B3LYP predicts that K5CuS3 (P-62m) has a computed energy gap of 2.01 eV.